compound	symmetry	theory	remark	result
AuZr4Hf	P4/mmm, #123	SevenNet-0 (machine-learned potential)	doubtful: it relaxed to a cell whose proportions differ from the given one's by over 8%	mean atomic volume 22 Å³ per atom
TaRu3	P63/mmc	HSE06	-	formation energy from the elements -0.3 eV per atom